Q: What does LDA give for In3PAs2 (C222)?
A: The relative energy vs. C2221 ordering is 1.218 meV per atom.